Crystal	Space group	Case	Method	Remark	Result
GaN	P63mc	wurtzite structure, under a constant hydrostatic tension of 2 GPa, in shear on (0001) along [1-100], other stresses relaxed, stress and strain counted from the hydrostatic state	PBEsol	-	true shear stress τ at γ = 21% 16.0 GPa; true shear stress τ at γ = 24.5% 17.6 GPa; true shear stress τ at γ = 28% 18.9 GPa; true shear stress τ at γ = 31.5% 19.7 GPa; true shear stress τ at γ = 33.3% 19.8 GPa; true shear stress τ at γ = 35% 19.7 GPa
Al	Fm-3m	in shear on (111) along [1-10], other stresses relaxed	r2SCAN	past the first instability in r2SCAN	true shear stress τ at γ = 17.5% 4.69 GPa; true shear stress τ at γ = 18.6% 4.74 GPa; true shear stress τ at γ = 21% 4.62 GPa; true shear stress τ at γ = 24.5% 3.89 GPa
TiN	Fm-3m	in shear on (110) along [1-10], other stresses relaxed	PBEsol	-	true shear stress τ at γ = 1.4% 3.71 GPa; true shear stress τ at γ = 3.5% 9.02 GPa; true shear stress τ at γ = 7% 17.2 GPa; true shear stress τ at γ = 10.5% 24.5 GPa
Nb	Im-3m	in shear on (112) along [-1-11], other stresses relaxed	RPBE	-	true shear stress τ at γ = 19.2% 5.92 GPa; true shear stress τ at γ = 21% 5.98 GPa; true shear stress τ at γ = 22.8% 5.80 GPa; true shear stress τ at γ = 24.5% 5.33 GPa
AlN	P63mc	ordered Sc-for-Al substitution (1 per 2 Al sites), wurtzite structure, neutral AlScN2 cell of symmetry P3m1, Sc fills whole (0001) planes, in shear on (10-10) along [-12-10], other stresses relaxed	PBEsol	-	true shear stress τ at γ = 14.9% 6.58 GPa; true shear stress τ at γ = 15.8% 3.97 GPa; true shear stress τ at γ = 17.5% 3.94 GPa
GaAs	F-43m	in shear on (111) along [11-2], other stresses relaxed	r2SCAN	-	true shear stress τ at γ = 42% 6.32 GPa; true shear stress τ at γ = 45.5% 6.23 GPa
SiO2	P3121	α-quartz structure, in shear on (0001) along [-12-10], other stresses relaxed	PBEsol	the indices depend on the axes' setting, which may be turned 180° about c from the usual one; past the first instability in r2SCAN	true shear stress τ at γ = 14% 6.50 GPa; true shear stress τ at γ = 17.5% 8.53 GPa; true shear stress τ at γ = 17.9% 8.78 GPa
Ga2O3	C2/m	β-gallia-type structure, axes b < c < a, β = 104°, in shear on (100) along [011], other stresses relaxed	RPBE	-	true shear stress τ at γ = 19.2% 13.1 GPa
RuAl	Pm-3m	in shear on (123) along [-1-11], other stresses relaxed	r2SCAN	-	true shear stress τ at γ = 1.4% 1.43 GPa; true shear stress τ at γ = 3.5% 3.55 GPa; true shear stress τ at γ = 7% 6.95 GPa; true shear stress τ at γ = 10.5% 10.2 GPa; true shear stress τ at γ = 14% 13.0 GPa; true shear stress τ at γ = 17.5% 15.4 GPa
MgO	Fm-3m	in shear on (001) along [100], other stresses relaxed	RPBE	-	true shear stress τ at γ = 1.4% 1.94 GPa; true shear stress τ at γ = 3.5% 4.83 GPa; true shear stress τ at γ = 7% 9.57 GPa; true shear stress τ at γ = 10.5% 14.1 GPa; true shear stress τ at γ = 14% 18.2 GPa; true shear stress τ at γ = 17.5% 21.5 GPa
Si	Fd-3m	ordered Bi-for-Si substitution (1 per 16 Si sites), neutral Si15Bi cell of symmetry F-43m, in shear on (111) along [11-2], other stresses relaxed	r2SCAN	-	true shear stress τ at γ = 42% 7.65 GPa; true shear stress τ at γ = 44% 7.75 GPa; true shear stress τ at γ = 45.5% 7.71 GPa; true shear stress τ at γ = 46.4% 7.60 GPa; true shear stress τ at γ = 47.2% 7.35 GPa; true shear stress τ at γ = 49% 6.97 GPa
Pt	Fm-3m	in shear on (001) along [110], other stresses relaxed	RPBE	sensitive to the electronic smearing; past the first instability in r2SCAN	true shear stress τ at γ = 7% 3.10 GPa; true shear stress τ at γ = 10.5% 3.86 GPa; true shear stress τ at γ = 12.2% 4.10 GPa; true shear stress τ at γ = 14% 4.25 GPa; true shear stress τ at γ = 15.4% 4.28 GPa; true shear stress τ at γ = 17.5% 4.19 GPa